Calculated properties

We ran r²SCAN on the Ir-N pair (Ir on Cu's site and interstitial N) in Cu (Fm-3m) (108-site supercell, 1.95 Å apart, sharing 4 host neighbours, N beside 5 Cu) (remark: not checked against measurements; may not be converged with the k-mesh) and found that its binding energy (positive for attraction) is -0.022 eV.